compound  space group  system  theory  remark  result
monoclinic Zn2P2O7  C2/c, No. 15  N substitutional on O  the study of a defect in HSE06 (with r2SCAN's lattice and size correction)  -  HSE06 donor charge transition level below the conduction band minimum 4.96 eV; E_A − E_VBM of the defect (HSE06) 1.75 eV; distance of the deepest charge transition level from the closer band edge, calculated with HSE06 1.75 eV
orthorhombic Al7InSb8  Pmn21, No. 31  H in an interstitial position  the study of a defect in HSE06 (with r2SCAN+rVV10's lattice and size correction)  -  HSE06 donor charge transition level below the conduction band minimum 1.03 eV; E_A − E_VBM of the defect (HSE06) 0.34 eV; distance of the deepest charge transition level from the closer band edge, calculated with HSE06 0.34 eV; HSE06 formation energy of H_i⁺ at the VBM (H2 gas reference) 1.59 eV
orthorhombic Cu3LaSe3  Pnma, No. 62  H in an interstitial position  the study of a defect in HSE06 (with r2SCAN's lattice and size correction)  -  HSE06 donor charge transition level below the conduction band minimum 1.13 eV; E_A − E_VBM of the defect (HSE06) 0.43 eV; distance of the deepest charge transition level from the closer band edge, calculated with HSE06 0.43 eV; HSE06 formation energy of H_i⁺ at the VBM (H2 gas reference) 1.57 eV
orthorhombic ZrO2  Pbcn, No. 60  O monovacancy  the study of a defect in HSE06 (with r2SCAN's lattice and size correction)  -  HSE06 donor charge transition level below the conduction band minimum 1.68 eV; E_A − E_VBM of the defect (HSE06) 5.34 eV; ΔE between deepest V_anion level and nearest band edge (HSE06) 2.14 eV
2H-SiC  P63mc, No. 186  B substitutional on C  the study of a defect in HSE06 (with r2SCAN+rVV10's lattice and size correction)  -  HSE06 donor charge transition level below the conduction band minimum 2.88 eV; E_A − E_VBM of the defect (HSE06) 0.62 eV; distance of the deepest charge transition level from the closer band edge, calculated with HSE06 0.62 eV
trigonal ZnSrO2  P3121, No. 152  O monovacancy  the study of a defect in HSE06 (with r2SCAN's lattice and size correction)  -  HSE06 donor charge transition level below the conduction band minimum 1.64 eV; ΔE between deepest V_anion level and nearest band edge (HSE06) 1.64 eV
cubic CdMg3Te4  P-43m, No. 215  Sb substitutional on Te  the study of a defect in HSE06 (with r2SCAN+rVV10's lattice and size correction)  -  HSE06 donor charge transition level below the conduction band minimum 2.16 eV; E_A − E_VBM of the defect (HSE06) 0.92 eV; distance of the deepest charge transition level from the closer band edge, calculated with HSE06 0.92 eV
orthorhombic Zn7Mg3Li10N10  C222, No. 21  N monovacancy  a hydrogen-like model (on r2SCAN's band mass)  a hydrogen-like estimate  HSE06 donor charge transition level below the conduction band minimum 0.02 eV
delafossite GaCuO2  R-3m, No. 166  O monovacancy  the study of a defect in HSE06 (with r2SCAN's lattice and size correction)  -  HSE06 donor charge transition level below the conduction band minimum 1.84 eV; ΔE between deepest V_anion level and nearest band edge (HSE06) 0.63 eV
orthorhombic BeZn2CdTe4  Pmn21, No. 31  H in an interstitial position  the study of a defect in HSE06 (with r2SCAN+rVV10's lattice and size correction)  -  HSE06 donor charge transition level below the conduction band minimum 1.59 eV; E_A − E_VBM of the defect (HSE06) 0.95 eV; distance of the deepest charge transition level from the closer band edge, calculated with HSE06 0.95 eV; HSE06 formation energy of H_i⁺ at the VBM (H2 gas reference) 1.25 eV
tetragonal AgPN2  I-42d, No. 122  Pd substitutional on Ag  the study of a defect in HSE06 (with r2SCAN's lattice and size correction)  -  HSE06 donor charge transition level below the conduction band minimum 2.82 eV; E_A − E_VBM of the defect (HSE06) 2.58 eV; distance of the deepest charge transition level from the closer band edge, calculated with HSE06 0.78 eV; HSE06 defect emission peak energy 2.06 eV; classical energy barrier for nonradiative capture at the defect, calculated with HSE06 2.07 eV
hexagonal BeZn3Te4  P63mc, No. 186  H in an interstitial position  the study of a defect in HSE06 (with r2SCAN+rVV10's lattice and size correction)  -  HSE06 donor charge transition level below the conduction band minimum 1.74 eV; E_A − E_VBM of the defect (HSE06) 0.86 eV; distance of the deepest charge transition level from the closer band edge, calculated with HSE06 0.86 eV; HSE06 formation energy of H_i⁺ at the VBM (H2 gas reference) 1.42 eV